First-principles data

Formula & Symmetry & System & Theory & Remark & Result \\
\hline
Au3CuPd & Cm & - & DFT-LDA & - & calculated band gap Eg 0.00 eV \\
Zn4Pd5Zr(1 1 0) & P4/mmm & slab thickness = 8.5 Å & SevenNet-0 (machine-learned potential) & - & surface energy σ 0.97 J/m² \\
Si3GeC6 & Cm & - & MACE-MPA-0 (machine-learned potential) & - & B0 179 GPa \\
La2CuAl6Si4 & R-3m & - & GGA-PBEsol & - & V/N 19.9 Å3/atom \\
Ga5AlN4As2 & Cm & neutral Ga vacancy (site 3 of 5), 36-atom cell & r2SCAN meta-GGA & doubtful: the result may have an error that comes from the set-up or the analysis & mean outward relaxation of the nearest neighbours around the defect 0.261 Å \\
TiHf3S3Se5 & Pm & sheet, 2L & HISS & - & calculated band gap Eg 1.32 eV \\
Al4Pt3TiY2 & P-4m2 & point defect Y_Pt⁰ (5-fold site), 30 atoms/cell & GGA-PBEsol & - & D(E) averaged from about 0.4 eV below to about 0.4 eV above EF 0.622 states/eV per atom \\
GeBi2Se4 & R3m & - & LDA (VWN) & doubtful: the gap is so narrow that the bands may be inverted & hole effective mass mh* harmonically averaged over directions 0.544 mₑ \\